Computed values

## stack of fcc copper (111) topped by Re2Al (103) in its C11b phase, stack order bottom → top, 18:5 coincidence-lattice match, strained by at most 1.5%, twist angle 3° between consecutive crystals' close-packed rows
r2SCAN + Landauer transport results
remark: this method missed its lab check on sharp joins of pure metals; an idealized interface; it has moments that may be an artifact
specific resistance: 1.40 fΩ m²
mean electron reflection probability (incident from the lower Cu): 66.4 %
mean electron reflection probability (incident from the upper Re2Al): 38.1 %
Landauer conductance per area: 0.3738 ×10¹⁵ S/m²

## the Σ29 (423)[11-2] symmetric tilt grain boundary in fcc Cu
r2SCAN + Landauer transport results
remark: this method missed its lab check
specific resistance: 0.252 fΩ m²
mean electron reflection probability: 22.1 %
Landauer conductance per area: 0.8788 ×10¹⁵ S/m²

## interface between fcc Ir(111) and C49-type ZrSi2(001), stack order bottom → top, 17:4 coincidence-lattice match, strained by at most 1.6%, twist angle 11° between consecutive crystals' close-packed rows
LAK + Landauer transport results
remark: the same calculation in r2SCAN missed its lab check on sharp joins of pure metals; an idealized interface; may not be converged
specific resistance: 3.62 fΩ m²
mean electron reflection probability (incident from the lower Ir): 89.7 %
mean electron reflection probability (incident from the upper ZrSi2): 48.1 %
Landauer conductance per area: 0.1903 ×10¹⁵ S/m²

## interface formed by the (0001) surface of hcp titanium and the (111) surface of fcc copper, stack order bottom → top, 3:4 coincidence-lattice match, strained by at most 0.3%, twist angle 30° between consecutive crystals' close-packed rows
LAK + Landauer transport results
remark: the same calculation in r2SCAN missed its lab check; an idealized interface; may not be converged
specific resistance: 5.12 fΩ m²
mean electron reflection probability (incident from the lower Ti): 76.0 %
mean electron reflection probability (incident from the upper Cu): 85.8 %
Landauer conductance per area: 0.1581 ×10¹⁵ S/m²

## bcc Mo(110) / one sheet of h-BN / bcc Mo(110) junction, stacking order bottom→top, 7:9:7 surface-cell matching, strains up to 1.3%, each layer's close-packed direction rotated by 6°, then 6°, relative to the one beneath, sheet aligned by its zigzag rows
LAK + Landauer transport results
remark: the same calculation in r2SCAN missed its lab check on sharp joins of pure metals; an idealized interface; a layer is distorted or partly rebuilt
specific resistance: 5.88 fΩ m²
mean electron reflection probability: 86.9 %
Landauer conductance per area: 0.1477 ×10¹⁵ S/m²

## asymmetric 52.2° grain boundary (3 -4 0)/(2 -11 10) (Σ75) in fcc Al
r2SCAN + Landauer transport results
remark: this method missed its lab check
specific resistance: 0.428 fΩ m²
mean electron reflection probability (incident from the (3 -4 0) grain): 36.8 %
mean electron reflection probability (incident from the (2 -11 10) grain): 37.3 %
Landauer conductance per area: 0.8645 ×10¹⁵ S/m²

## Σ3 (110) twist grain boundary in rock-salt TiC
r2SCAN + Landauer transport results
remark: this method missed its lab check on pure metals' clean boundaries
specific resistance: 29.2 fΩ m²
mean electron reflection probability: 90.3 %
Landauer conductance per area: 0.03095 ×10¹⁵ S/m²

## hcp Ru (32-54) twin boundary
r2SCAN + Landauer transport results
remark: this method missed its lab check
specific resistance: 0.627 fΩ m²
mean electron reflection probability: 50.7 %
Landauer conductance per area: 0.8087 ×10¹⁵ S/m²

## Σ = 5 (210)/[001] symmetric tilt grain boundary of FCC Ag
PBEsol + Landauer transport results
remark: the same calculation in r2SCAN missed its lab check
specific resistance: 0.208 fΩ m²
mean electron reflection probability: 15.6 %
Landauer conductance per area: 0.7501 ×10¹⁵ S/m²

## the Σ37 (743)[-111] symmetric tilt grain boundary in bcc W
LAK + Landauer transport results
remark: the same calculation in r2SCAN missed its lab check; may depend on the cell's size
specific resistance: 1.36 fΩ m²
mean electron reflection probability: 49.7 %
Landauer conductance per area: 0.3668 ×10¹⁵ S/m²

## Σ29 (423)[11-2] symmetric tilt grain boundary in rock-salt TiN
LAK + Landauer transport results
remark: the same calculation in r2SCAN missed its lab check on pure metals' clean boundaries
specific resistance: 1.16 fΩ m²
mean electron reflection probability: 60.1 %
Landauer conductance per area: 0.5193 ×10¹⁵ S/m²

## C11b MoSi2(110) / C54 TiSi2(001) junction, listed from the bottom up, strained by up to 2.8%, close-packed rows parallel, with a the shortest axis and c the longest
r2SCAN + Landauer transport results
remark: this method missed its lab check on sharp joins of pure metals; an idealized interface; sensitive to the cell, as the crystal has few channels
specific resistance: 11.0 fΩ m²
mean electron reflection probability (incident from the lower MoSi2): 46.5 %
mean electron reflection probability (incident from the upper TiSi2): 89.0 %
Landauer conductance per area: 0.06133 ×10¹⁵ S/m²

## L1_2 Al3Sc(111)/Cl/L1_2 Al3Sc(111) junction with 8.1 Cl atoms/nm², bottom-up stacking order, aligned close-packed rows, the two electrodes twinned with respect to each other
PBEsol + Landauer transport results
remark: the same calculation in r2SCAN missed its lab check on sharp joins of pure metals; an idealized interface; a lower structure may exist
specific resistance: 14.3 fΩ m²
mean electron reflection probability: 88.5 %
Landauer conductance per area: 0.06209 ×10¹⁵ S/m²

## asymmetric (1 -3 10)/(1 -1 -6) GB (θ = 68°) in Ru2Al3 with the Os2Al3 structure
LAK + Landauer transport results
remark: the same calculation in r2SCAN missed its lab check on pure metals' clean boundaries; a lower structure may exist; a form of nearly equal energy has another resistance
specific resistance: 2.93 fΩ m²
mean electron reflection probability (incident from the (1 -3 10) grain): 57.0 %
mean electron reflection probability (incident from the (1 -1 -6) grain): 55.5 %
Landauer conductance per area: 0.1918 ×10¹⁵ S/m²

## the hcp Ti(0001) / Si-terminated fluorite CoSi2(111) junction, listed from the bottom up, matched at 12:7 surface cells, strained by up to 1.1%, each crystal's close-packed rows turned from the last one's by 11°
LDA + Landauer transport results
remark: the same calculation in r2SCAN missed its lab check on sharp joins of pure metals; an idealized interface; may not be converged; its magnetic state is unsure
specific resistance: 2.63 fΩ m²
mean electron reflection probability (incident from the lower Ti): 64.9 %
mean electron reflection probability (incident from the upper CoSi2): 69.0 %
Landauer conductance per area: 0.2544 ×10¹⁵ S/m²

## the fcc Ir(111) / L12 Al3Sc(111) junction, listed from the bottom up, matched at 13:3 surface cells, strained by up to 1.1%, each crystal's close-packed rows turned from the last one's by 16°
PBEsol + spin-orbit coupling + Landauer transport results
remark: the same calculation in r2SCAN missed its lab check on sharp joins of pure metals; an idealized interface
specific resistance: 1.51 fΩ m²
mean electron reflection probability (incident from the lower Ir): 79.2 %
mean electron reflection probability (incident from the upper Al3Sc): 32.4 %
Landauer conductance per area: 0.3692 ×10¹⁵ S/m²

## asymmetric Σ27 35.4° (1 -4 1)/(-11 -4 5) GB in CsCl-type RuAl with Al on Ru sites, lowest-energy configuration found, 7.06 antisites/nm²
LAK + Landauer transport results
remark: the same calculation in r2SCAN missed its lab check on pure metals' clean boundaries; a lower structure may exist; may depend on the cell's size
specific resistance: 3.03 fΩ m²
mean electron reflection probability (incident from the (1 -4 1) grain): 79.7 %
mean electron reflection probability (incident from the (-11 -4 5) grain): 80.4 %
Landauer conductance per area: 0.2640 ×10¹⁵ S/m²

## bcc Mo(110) / AlAu2-terminated P21/m AuAl(101) junction, stack order bottom → top, 13:3 coincidence-lattice match, strained by at most 1.7%, twist angle 6° between consecutive crystals' close-packed rows
r2SCAN + Landauer transport results
remark: this method missed its lab check on sharp joins of pure metals; an idealized interface; may not be converged; a lower structure may exist
specific resistance: 2.33 fΩ m²
mean electron reflection probability (incident from the lower Mo): 75.6 %
mean electron reflection probability (incident from the upper AuAl): 54.6 %
Landauer conductance per area: 0.2797 ×10¹⁵ S/m²

## the Σ37 (610)[001] symmetric tilt grain boundary in CsCl-type RhAl
r2SCAN + Landauer transport results
remark: this method missed its lab check on pure metals' clean boundaries
specific resistance: 2.01 fΩ m²
mean electron reflection probability: 48.3 %
Landauer conductance per area: 0.2402 ×10¹⁵ S/m²

## fcc Al(111) – a-TaN – fcc Al(111) junction, a-TaN melt-quenched and about 10 Å thick, most stable of 3 small samples, bottom-up order, parallel close-packed rows, the two leads twinned
LAK + Landauer transport results
remark: the same calculation in r2SCAN missed its lab check on sharp joins of pure metals; a learned potential made the glass; the film is partly ordered
specific resistance: 4.18 fΩ m²
mean electron reflection probability: 85.2 %
Landauer conductance per area: 0.2037 ×10¹⁵ S/m²

## the Σ51 (551)[1-10] symmetric tilt grain boundary in fcc Ir
PBEsol + spin-orbit coupling + Landauer transport results
remark: the same calculation in r2SCAN missed its lab check
specific resistance: 0.635 fΩ m²
mean electron reflection probability: 54.8 %
Landauer conductance per area: 0.8629 ×10¹⁵ S/m²

## TaC(001)/Cu(111) (rock-salt/fcc) heterostructure, stack order bottom → top, 5:9 coincidence-lattice match, strained by at most 1%, twist angle 16° between consecutive crystals' close-packed rows
PBEsol + Landauer transport results
remark: the same calculation in r2SCAN missed its lab check on sharp joins of pure metals; an idealized interface
specific resistance: 1.37 fΩ m²
mean electron reflection probability (incident from the lower TaC): 54.9 %
mean electron reflection probability (incident from the upper Cu): 61.7 %
Landauer conductance per area: 0.4254 ×10¹⁵ S/m²

## the fcc Cu(111) / 1 atomic plane of rock-salt TiN(001) / fcc Cu(111) junction, listed from the bottom up, matched at 5:3:5 surface cells, strained by up to 2.3%, each crystal's close-packed rows turned from the last one's by 14° then 14°, the two leads aligned
LAK + Landauer transport results
remark: the same calculation in r2SCAN missed its lab check on sharp joins of pure metals; an idealized interface
specific resistance: 0.889 fΩ m²
mean electron reflection probability: 49.9 %
Landauer conductance per area: 0.5605 ×10¹⁵ S/m²

## symmetric tilt grain boundary in hcp Ti with tilt axis [1-100] and grain boundary plane (22-41)
PBEsol + Landauer transport results
remark: the same calculation in r2SCAN missed its lab check; its magnetic state is unsure
specific resistance: 0.912 fΩ m²
mean electron reflection probability: 36.8 %
Landauer conductance per area: 0.4032 ×10¹⁵ S/m²